MACE-MPA-0 (machine-learned potential) predicts that ScAlCO in P6$_3$mc, No. 186 (remark: without LO-TO splitting) has a top optical phonon of 672 cm⁻¹.

GFN1-xTB (tight binding) gives ordered Ge$_{0.2}$Si$_{0.8}$C in R3m, No. 160 a bulk modulus of 196 GPa.